Simulation summary

When adsorbed AlBrI on the Al-terminated ZrAl3(110) slab in the D0₂₃ structure is calculated with rev-vdW-DF2, the closest Al(ads)–Zr(surf) contact is 2.70 angstrom, the shortest Al(adsorbate)–Al(surface) bond length is 2.94 angstrom, the closest Br(ads)–Al(surf) contact is 2.79 angstrom, the closest I(ads)–Al(surf) contact is 2.98 angstrom, the intramolecular Al–Br bond length of the adsorbed species is 2.41 angstrom and the intramolecular Al–I bond length of the adsorbed species is 2.65 angstrom.
When interstitial sodium atom at a pure-edge Lomer dislocation in Si in Fd-3m (Burgers vector 1/2⟨110⟩, line along ⟨110⟩, glide plane (001), core structure: 5/7 ring, one defect per 15.4 Å of line) is calculated with HSE06 on r2SCAN geometries (remark: the same calculation in r2SCAN missed its lab check; the crystal between the cell's cores is strongly sheared), the E_b to the dislocation (q = +1, E_b > 0 attractive) is 1.63 eV.
When a surface F atom (bonded to 2 Hf; 1.6 Å below the adsorbate-free surface's top heavy atom) beside intact adsorbed WF6 on amorphous HfO2 surface with F at an areal density of 6.7 atoms/nm² (0.84 nm⁻² coverage) is calculated with r2SCAN ΔSCF on r2SCAN+rVV10 geometries (remark: its lab check passed, but had no case like this; one small patch, and a learned potential made the glass; the surface is metastable, as it has a lower form; a bond of the surface opens), the binding energy E_b of the fluorine 1s level with respect to the vacuum level of the surface without adsorbates (calibrated to one measured line) is 690.99 eV.
We ran ωB97M-V//ωB97X-D3(BJ) on the reactant complex of the gas-phase protolysis Si(CH3)3(N(CH3)2) + CH3CH2OH → Si(CH3)2(N(CH3)2)(OCH2CH3) + CH4 (spin multiplicity 1) (remark: not checked against measurements) and found that its enthalpy change from the free reactants at 298 K is -29.0 kJ/mol.
We ran r²SCAN on the Ti-H pair (Ti_Mo–H_i) in 2H-MoS2 in P6_3/mmc (2H polytype, at the measured lattice, charge -1, atom: S with 1 H at 1.36 Å, 2 Mo at 2.38 Å and 1 Ti at 2.39 Å, 1.4 Å from the defect) and found that its QTAIM atomic charge of S in the ground state is -0.51 e and its shift in the QTAIM atomic charge of S from its value in the defect-free crystal is 0.11 e.
When wurtzite AlN co-doped with In (8.33% of cation sites) and Lu (8.33% of cation sites) (stress-free, single Al40In4Lu4N48 special quasirandom structure, lowest-barrier path found without constraints for polarization reversal in 48 formula units) is calculated with HSE06 on r2SCAN+rVV10 geometries (remark: not checked against measurements), the polarization switching barrier is 82.5 meV per formula unit.
We ran r2SCAN+rVV10 on a free-standing 6-cation-layer (01-11) slab of hexagonal P-3m1 La2O3 (per face, 3 O removed and 2 N added, repeated 1 times, per 55 Å² cell, 2×1 periodicity, orientation indexed to a = 3.9 Å, b = 3.9 Å, c = 6.1 Å) (remark: not checked against measurements) and found that its effective coordination number in cation layer 1 from the surface, averaged over both faces is 4.5, its effective coordination number in cation layer 2 from the surface, averaged over both faces is 6.1 and its effective coordination number in cation layer 3 from the surface, averaged over both faces is 5.9.
When the N-Si pair (N_O–Si_Hf) in HfSiO4 in I4_1/amd (charge -2, spin 1/2, about C1 symmetry, nucleus: Si with 1 N at 1.68 Å and 2 O at 1.77 to 1.79 Å, part of the defect and with the most spin) is calculated with r2SCAN on HSE06 geometries (remark: the isotropic part lacks core polarization), the A_iso(²⁹Si) is -2089 MHz and the A_dip(²⁹Si) (A∥ = A_iso + 2A_dip) is -58.9 MHz.
We ran CCSD(T)//ωB97X-D3(BJ) on formation of the CH2CHCF2CF2⁺ fragment ion via e⁻ + C2F5CH=CH2 → CH2CHCF2CF2⁺ + F + 2e⁻ in the gas phase (parent molecule: 3,3,4,4,4-pentafluoro-1-butene) and found that its thermodynamic energy threshold E_thr at 0 K is 13.77 eV.
When a tetragonal-phase (P4mm) PbTiO3 (001) capacitor with a SrO-ended SrRuO3(001) lower electrode and an Al(001) upper electrode, shorted (thickness 17 cation planes, TiO2 ending, SrRuO3 (cubic perovskite) and Al (fcc) strained to fit the film, abrupt monodomain, downward polarization, plane 1 at the top interface) is calculated with r2SCAN+rVV10 (remark: not checked against measurements; an electrode reconstructed), the layer-projected DOS at the Fermi energy, cation layer 1 is 0.42 per eV per cation, the layer-projected DOS at the Fermi energy, cation layer 2 is 0.0078 per eV per cation, the layer-projected DOS at the Fermi energy, cation layer 3 is 0.38 per eV per cation, the layer-projected DOS at the Fermi energy, cation layer 4 is 0.0032 per eV per cation, the layer-projected DOS at the Fermi energy, cation layer 5 is 0.27 per eV per cation and the layer-projected DOS at the Fermi energy, cation layer 6 is 0.0025 per eV per cation.
When Al substituting for Ru at the coincidence interface of RuAl(110) with N-terminated TiN(111) (substituting for Ru 0.6 Å from the interface plane, one antisite atom per 1.64 nm², matched at 13:21 surface cells, rotated by 11.3°, TiN strained by 1.7% and -1.2%) is calculated with r²SCAN (remark: not checked against measurements; an idealized interface, with no sites tried inside the TiN), the solute binding energy relative to a substitutional site in bulk RuAl, negative if bound is -1.03 eV.
When an ordered substitutional alloy with Pt occupying 1/16 of the Cu sites in Cu in Fm-3m (charge-neutral Cu15Pt supercell (Im-3m)) is calculated with r²SCAN, the average lattice constant a (per host unit cell) is 3.603 angstrom.
When two α-In2Se3-type In2Te3 layers, the upper one fourfold side up and the lower one fourfold side down, sliding from AbBcA BaCcB to AbBcA CbAaC stacking (bottom-up stacking notation, uppercase anions) is calculated with LDA (remark: not checked against measurements), the C11 (2D, monolayer) is 58.1 N/m and the C12 (2D, monolayer) is 25.3 N/m.
When an ordered monolayer of the carboxylic acid C12H22O2 (R-COOH → RCOO* + H*, R = undec-10-enyl, H* on a surface anion) on clean AlN(10-10) (grafting density 2.59 molecules/nm², 2 per simulation cell) is calculated with optB88-vdW on rev-vdW-DF2 geometries (remark: not checked against measurements), the energy change per molecule on reaction of the gas with the uncoated surface (negative if energy is released) is -5.74 eV.
We ran PBEsol ΔSCF on HSE06 geometries on an O atom (bonded to 1 H at 0.98 Å, 1 Ga at 2.11 Å, 1 In at 2.24 Å and 1 Hf at 2.33 Å; bonded to the added H; 1.9 Å into the amorphous In3GaZn2O8 from the interface) at N on O's site with added H (charge +5; spin moment 1 μB; 1.8 Å into the amorphous In3GaZn2O8 from the interface) in a stack of amorphous HfO2 on amorphous In3GaZn2O8 (remark: atoms' shifts narrowly missed their lab check; one small model of the interface; the mean of any spin-split line; includes a wider rearrangement of the stack; atoms move off their sites) and found that its O 1s core-level shift (CLS) referenced to the same atom in the defect-free cell is 2.23 eV.
When the surface reaction Al(CH3)2Cl(ads) → Al(CH3)2(ads) + Cl(ads) on CoAl(110) (Al/Co termination, Al precoverage 14.3 nm⁻²) (surface cell area 0.91 nm²) is calculated with rev-vdW-DF2 (remark: this method missed its lab check on clean surfaces' barriers; the clean surface's value is doubtful; further bonds break past the saddle), the ΔE_TS relative to the clean surface (gas-phase reference for both) is 0.14 eV.
When the reaction Mg-O-H* + SiCl4 → Mg-O-SiCl3* + HCl (next cycle's ligand exchange; following O-H* + MgCp2 → O-Mg(C5H5)* + CpH and then O-Mg(C5H5)* + H2O → O-Mg(OH)* + CpH; the grafted Mg is bonded to two O and one OH of the surface) on α-cristobalite SiO2(101) slab with 4.9 single Si–OH groups per square nanometer of surface (1.63 nm² supercell) is calculated with RPBE//r2SCAN+rVV10 (remark: not checked against measurements; the starting surface has a lower form), the E(pre-reaction complex) − E(surface) − E(gas-phase reactant) is -0.39 eV, the energy of the separated products relative to the separated reactants is -0.48 eV, the reaction energy from separated reactants to separated products at the most favorable site found is -0.57 eV, the energy of reaction with all products still adsorbed, relative to the isolated reactants is -0.54 eV and the desorption energy of the gas-phase product is 0.06 eV.
We ran r2SCAN+rVV10//rev-vdW-DF2 on N2O* → NO* + N* on Cp-precovered Ir(111) (1.9 Cp/nm²) (surface cell area 1.61 nm²) (remark: the same calculation in rev-vdW-DF2 missed its lab check on clean surfaces' barriers; the layer has a lower arrangement that the search missed; the barrier may be too high, as the path starts above the reactants' lowest state; counts from the reactant's rearranged layer; the top may be too high, as its layer is in a higher form than the reactant's; the clean surface's cell may differ in width) and found that its ΔE_TS relative to the clean surface (gas-phase reference for both) is 0.13 eV.
When the ligand transfer O* + SOCl2 → O-SOCl* + Cl*, which hands Cl to a top Sc atom (originally bonded to 5 O) on bare (111) facet of bixbyite-structured Sc2O3 (1.67 nm² surface cell) is calculated with r2SCAN+rVV10, the q_TS(Sc) of the reacting atom (Bader) is 2.08 e, the q_TS(O) of the reacting atom (Bader) is -1.29 e, the q_TS(S) of the reacting atom (Bader) is 1.99 e and the q_TS(Cl) of the reacting atom (Bader) is -0.63 e.
When 1L-GeS in the SnS-type phase (at +1% biaxial strain, in a form that is relaxed from a start with the two planes slid opposite ways, and the metals close together between the chalcogens, on the polar form's lattice) is calculated with LDA (remark: not checked against measurements), the total-energy difference E − E(polar) is 125.11 meV per 4-atom cell.
When Mo substituting for Al at the (211) twin boundary in θ-CuAl2 (1.36 solute atoms per nm²) is calculated with r2SCAN + Landauer transport (remark: this method missed its lab check on pure metals' clean boundaries; may include another fault beside the boundary; may not be converged), the solute contribution to the specific grain boundary resistance is 0.115 fΩ m², the specific resistance is 1.03 fΩ m², the average probability of electron reflection is 49.5 % and the conductance per area from the Landauer formula is 0.4809 ×10¹⁵ S/m².
We ran r2SCAN molecular dynamics on the recoil ejection of N from the surface of initially bare Mo(100), then modified (added N: 7.6 per nm²) (kick along the outward normal to the N atom, which has 4 N-Mo bonds to the surface and lies 0.03 Å below the highest atom, 0.79 nm² cell at 0 K) (remark: this method missed its lab check on differences between elements' cohesive energies; from the kinematics of one elastic head-on hit from behind, so not a sputtering threshold) and found that its min. He ion impact energy for threshold recoil is 10.7 eV, its min. Ne ion impact energy for threshold recoil is 7.61 eV, its min. Ar ion impact energy for threshold recoil is 9.58 eV, its min. Kr ion impact energy for threshold recoil is 15.0 eV, its min. Xe ion impact energy for threshold recoil is 21.1 eV and its critical electron-beam energy for recoil ejection is 45.0 keV.
When the reaction Ga-O + HF → Ga-F + H-O of one molecule with one Ga-O bond in amorphous Ga2O3 (at one 1.79 Å bond picked for a low transition state, with the attacked Ga bonded to 4 O, and the leaving O to 2 Ga at an angle of 103° to the bond, in the product) is calculated with r2SCAN+rVV10 (remark: a learned potential made the glass; other bonds change too; the molecule falls apart with next to no barrier; the attacked bond doesn't fully break), the leaving-group distance d(Ga–O_lg) at the attacked Ga is 1.92 angstrom, the Ga–F_mol distance at the attacked Ga is 2.00 angstrom, the F–H distance (F from the molecule, H the transferred atom) is 2.31 angstrom and the O(leaving)–H(transferred) distance is 0.97 angstrom.
When the band of the Hf-N stretch of NH2 bonded to Hf (mixed with the motion of the slab's own bonds; one mode per cell) at the reacting site after the step N-H* + N-Hf(NH2)3* → (N)2Hf(NH2)2* + NH3 (earlier: HfCl4 binds at N-H and loses Cl as HCl, then NH3 replaces the grafted group's Cl with NH2, releasing HCl (three times)) on β-Si3N4(0001) functionalized with NH2 at 6.0/nm² and NH at 6.0/nm² (cell area 1.5 nm²) is calculated with r2SCAN+rVV10 (remark: such values missed their lab check in r2SCAN+rVV10; the product may have lower forms; less sure, as it couples to atoms that were held), the ν̃_harm is 578 1/cm.
When the gas-phase OA reaction Rh(hfac)(CO) + CH4 ⟶ RhH(hfac)(CH3)(CO) (hfac: hexafluoroacetylacetonate) is calculated with PBE0-D3(BJ)//ωB97X-D3(BJ) (remark: the same calculation in ωB97M-V missed its lab check on activation energies), the ΔH_TS (298 K, singlet, step 2 of 2, vs. separated reactants) is -34.0 kJ/mol.
When a surface Ru atom (bonded to 3 H and 9 Ru, and to Ga of the adsorbate; 0.1 Å above the adsorbate-free surface's top heavy atom) beside intact adsorbed GaCl3 on Ru(0001), with a full layer of H in fcc hollows (coverage 0.99 per nm²) is calculated with r2SCAN ΔSCF on r2SCAN+rVV10 geometries (remark: its lab check passed, but had no case like this), the binding energy of the Ru 3d5/2 photoemission line (zero at the Fermi level, calibrated using one measured line) is 279.77 eV, the E_B(Ru 3d5/2) − E_B(substrate Ru 3d5/2) is -0.23 eV, the initial-state contribution to the Ru 3d5/2 core-level shift relative to the substrate peak is -0.27 eV and the core-hole screening contribution to the Ru 3d5/2 BE shift relative to the substrate signal is 0.04 eV.
When the Al-C pair (Al_C–C_i) in diamond (C) (charge -2, spin 1/2, about Cs symmetry, nucleus: C with 4 C at 1.43 to 1.60 Å, 2.25 Å from the atom with the most spin, mean of 2 alike) is calculated with DD-PBE0 on HSE06 geometries, the isotropic HFCC for ¹³C is 34.3 MHz, the b(¹³C) (where A∥ = a + 2b) is 3.29 MHz and the Voronoi spin population of the atom is 0.028 electrons.
When Co(CO)3(NO)* dissociation to Co(CO)2(NO)* and CO* on the Si-terminated CoSi2(111) surface at a precoverage of 8.1 Cl nm⁻² (surface cell area 1.12 nm²) is calculated with harmonic transition-state theory on r2SCAN+rVV10//rev-vdW-DF2 (remark: the same calculation in rev-vdW-DF2 missed its lab check on clean surfaces' barriers; the surface itself rearranges; may be too fast, as any rise to the separated fragments isn't counted), the log10 of the rate constant of the forward reaction in s⁻¹ at 200 °C is -3.4, the log10 of the rate constant of the forward reaction in s⁻¹ at 300 °C is -0.3, the log10 of the rate constant of the forward reaction in s⁻¹ at 400 °C is 1.9 and the log10 of the reactive sticking coefficient at 300 °C, neglecting site blocking by the layer is -14.3.
When Pca2₁ Hf0.5Zr0.5O2 with Mg on 6.25% and Ta on 12.5% of the cation sites (zero stress, single Hf13Zr13Ta4Mg2O64 SQS, single domain, axis 1 ∥ long axis, axis 3 ∥ P (fluorite reference)) is calculated with r2SCAN+rVV10, the frozen-ion piezoelectric stress coefficient e33 is 0.61 C m⁻², the ion-relaxation contribution to e33 is -2.16 C m⁻² and the frozen-ion elastic constant C33 is 444 GPa.
When the reaction Hf(HF)NF3* → HfNF3* + HF* on Hf/N-terminated HfN(100) is calculated with RPBE//rev-vdW-DF2 (remark: freeing the products takes more than this barrier; a reactant or product has no intact minimum), the activation barrier relative to the adsorbed reactant is 0.31 eV.
When Zr on Hf's site in Hf in P63/mmc is calculated with optB86b-vdW on r2SCAN geometries (remark: not checked against measurements), the heat of solution of Zr from bulk zirconium is 0.00 eV.
When the gas-phase dissociative ionization e⁻ + SeCl(NHtBu) → SeCl + NHtBu⁺ (rearranged) + 2 e⁻ is calculated with PBE0-D3(BJ)//ωB97X-D3(BJ) (remark: not checked against measurements), the thermodynamic energy threshold E_thr at 0 K is 7.46 eV.